DFT results

Q: What does optB88-vdW//rev-vdW-DF2 give for the dissociation of adsorbed SiClF$_{3}$ into adsorbed SiClF$_{2}$ and F on Ni/Si-terminated NiSi(010) (b < a < c setting) (remark: the same calculation in rev-vdW-DF2 missed its lab check)?
A: The intrinsic activation energy of the surface step, from the adsorbed reactant is 0.77 eV and the E$_{a}$,app (from the gas-phase reactant) is 0.43 eV.

Task: estimate the r2SCAN+rVV10//rev-vdW-DF2 result for splitting of CHCC(O)CCHCHC* into co-products CCHCHCC(C)O* and CH* on the (111) face of iridium (remark: the same calculation in rev-vdW-DF2 missed its lab check).
Answer: intrinsic activation energy of the surface step, from the adsorbed reactant 1.31 eV